| crystal | space group | case | method | remark | result |
|---|---|---|---|---|---|
| h-BN | P63/mmc | interstitial Mn | r2SCAN+rVV10 with HSE06 band edges | a lower state may be missing; such peaks were too low in GaN | emission peak energy for radiative hole capture in charge state 0 2.75 eV |
| monoclinic hafnium oxide | - | Ni_i | r2SCAN with HSE06 band edges | a lower state may be missing; such peaks were too low in GaN | free-to-bound emission peak (radiative electron capture, initial q = +2) 1.82 eV |
| β-silicon nitride | No. 176 | Cr_Si | r2SCAN with HSE06 band edges | such peaks were too low in GaN; this method missed its lab check on levels | emission peak energy for radiative hole capture in charge state -1 2.19 eV |
| 4H-silicon carbide | - | F_C, substitutional site 2b, coordination number 4 with Si ligands, mean bond length at the site 1.88 Å | r2SCAN with HSE06 band edges | a charge may not be stable; such peaks were too low in GaN | free-to-bound emission peak (radiative electron capture, initial q = +2) 1.13 eV |
| 2H-molybdenum disulfide | No. 194 | Mn_i | r2SCAN+rVV10 with HSE06 band edges | a lower state may be missing; a charge may not be stable; such peaks were too low in GaN | emission peak energy for radiative hole capture in charge state +1 1.16 eV |
| rhombohedral ZnInGaO4 (indium gallium zinc oxide) | No. 160 | Ag_Ga | r2SCAN with HSE06 band edges | such peaks were too low in GaN | emission peak energy for radiative hole capture in charge state -1 1.28 eV |
| zircon-type hafnium silicate | - | F_i | r2SCAN with HSE06 band edges + a polaron self-interaction correction | a lower state may be missing; a charge may not be stable; such peaks were too low in GaN | free-to-bound emission peak (radiative electron capture, initial q = 0) 2.92 eV |
| monoclinic HfZrO4 (HZO) | No. 4 | Ta_Hf, atomically ordered alloy | r2SCAN with HSE06 band edges | such peaks were too low in GaN; this method missed its lab check on levels | emission peak energy for radiative hole capture in charge state 0 3.83 eV |
| cubic gallium phosphide | - | Ta_Ga | r2SCAN with HSE06 band edges | such peaks were too low in GaN | free-to-bound emission peak (radiative electron capture, initial q = +1) 1.32 eV |
| rutile tin dioxide | No. 136 | Ga_Sn | r2SCAN with HSE06 band edges + a polaron self-interaction correction | such peaks were too low in GaN; this method missed its lab check on levels | free-to-bound emission peak (radiative electron capture, initial q = 0) 0.92 eV |
| β-gallium oxide | - | Bi_Ga, at the 4i position with 6 O nearest neighbours at 2.00 Å on average | r2SCAN with HSE06 band edges | such peaks were too low in GaN | emission peak energy for radiative hole capture in charge state 0 1.25 eV |